compound  space group  case  method  result
AlIrCoTi  P4222, no. 93  on the lattice of TiCoNiAl  PBEsol+SOC  average DOS within approximately ±0.4 eV of the Fermi level 0.606 states/eV per atom; highest spin moment of any atom 0.730 μB; highest atom-resolved orbital moment m_L in absolute value 0.013 μB
ordered Nb0.5Ta0.5S1.75Te0.25  Pm, no. 6  on the lattice of Nb2Re2S7Te  r2SCAN meta-GGA  average DOS within approximately ±0.4 eV of the Fermi level 0.591 states/eV per atom
HfZrTiVS8  P2/m  on the lattice of HfZrTiSnS8  DFT-LDA  calculated E_g 0.0 eV
NiPt5GeSi2  I-4m2, no. 119  -  PET-OMat-S (machine-learned potential)  Hill-averaged shear modulus G_H 52.07 GPa; Young's modulus (Voigt–Reuss–Hill average) 142.3 GPa; C11 245.3 GPa; C12 174.8 GPa; C13 145.1 GPa; C33 197.5 GPa